Simulation summary

Compound; Space group; Case; Functional; Remark; Result; measured
Ag2TcI6; R-3, #148; -; r²SCAN+rVV10; -; volume 31.6 Å³ per atom; -
LaRh2P2; Fmmm, #69; Te-for-P substitution (4-fold site), substituted fraction x = 1/12; r2SCAN; -; "lattice constant a 5.992 Å; lattice constant b 5.993 Å; lattice constant c 19.42 Å; mean distance from the doped site to its 4 nearest neighbours 2.514 Å; change in volume per atom 2.589 %"; -
Nb6Cr2Sn; Imm2, #44; -; PET-OMat-S (machine-learned potential); -; energy of formation 0.03 eV per atom; -
Ti2Pt; -; (100) thin film, ≈8 Å thick, Pt → Ag substitution at the outermost Pt sites; MS0; -; density of states within about 0.2 eV of the Fermi level 1.130 states/eV per atom; -
quadruple perovskite GdMn4Cu3O12; -; neutral antisite Mn on the Cu sublattice, 40-atom simulation cell, with respect to the elemental phases; PBEsol; -; defect formation energy -1.77 eV; -
BaCa3Ge2(110) surface; Pmc21, #26; d_slab = 8.6 Å; TM; doubtful: it includes the strain energy of another functional's geometry; surface energy 0.78 J/m²; -
NbV3N5; Cm, #8; -; PBEsol; -; "density of states within about 0.4 eV of the Fermi level 0.508 states/eV per atom; energy of mixing from Nb4N5 and V4N5 in the I4/m structure 27.16 meV/atom"; -
scheelite-type ZrSiO4; -; In-for-Si substitution, substituted fraction x = 1/10; LDA; -; "net spin moment of the cell 0.971 μB; largest spin moment on one atom 0.063 μB"; -
rock-salt LaN; Fm-3m; -; r2SCAN; -; "lattice constant a 5.305 Å; density 6.802 g/cm³; mean distance to the nearest neighbour 2.653 Å; mean distance from La to its 6 nearest neighbours 2.653 Å"; a = 5.3 Å (NaCl type), density 6.73 g/cm³ (cubic, 298 K)
Pd2Zn3; R-3m, #166; Hg-for-Zn substitution (next to 6 Pd and 8 Zn), substituted fraction x = 1/21; PBEsol; doubtful; density of states within about 0.4 eV of the Fermi level 0.225 states/eV per atom; -
Au4AgSn; C2/m, #12; -; N12; -; volume 18.2 Å³ per atom; -
MnRh2Ga(110) surface; Fm-3m, #225; d_slab = 4.2 Å; PBEsol; doubtful; net moment 1.05 μB per atom; -